Calculated properties

In₂O₃:Mo (Ia-3, [Mo] = 9.5×10²⁰ cm⁻³, 3.12% of In sites), supercell with periodic neutral dopants, first shell 6 O, lattice vectors of the undoped host (r2SCAN), local symmetry -3 by r2SCAN (remark: not checked against measurements; another form is close in energy, and other methods may prefer it) -> calculated change in the band gap from the dopants' lattice strain alone 0.008 eV